Simulation summary

Calculations on a sheet of Hf4ZrSTe9 (Cm) (2 layers) with rVV10 yield a computed band-gap energy of 0.0 eV. With HSE06, we obtain for a (001) slab of Zr3CoSi2 (Pnma) (10.3 Å thick) (remark: doubtful: it includes the strain energy of another functional's geometry) a surface formation energy of 2.0 J/m2. Calculations on thulium manganite (Pnma) with PBEsol yield a total magnetic moment per atom of 1.0 μB per atom. With vdW-DF3-opt2, we obtain for A15 V3Pt (Pm-3n) a near-Fermi-level density of states (DOS, window half-width ≈ 0.4 eV) of 1.259 states/eV per atom. With MS2, we obtain for a neutral Sn vacancy defect (next to 2 Ge and 2 Si) in Sn2Ge5Si (Pm) (periodic cell with 32 atoms) a near-Fermi-level density of states (DOS, window half-width ≈ 0.4 eV) of 0.235 states/eV per atom. Calculations on a (110) slab of TiNi4Al5 (P4/mmm) (8.1 Å thick) with MACE-MPA-0 (machine-learned potential) yield a surface formation energy of 1.6 J/m2. Calculations on vanadium-site Ta in Ti5VN3 (Cmmm) (1 of 4 replaced) with PBEsol+DMFT yield a long-time d-shell moment in the paramagnet (maximum over sites) of 0.380 Bohr magnetons and a largest instantaneous d-shell magnetic moment of 1.948 Bohr magnetons. Calculations on a (10-10) slab of MgIn2As2 (P63/mmc) (10.5 Å thick) with HSE12s (remark: doubtful: it includes the strain energy of another functional's geometry) yield a surface formation energy of 1.0 J/m2.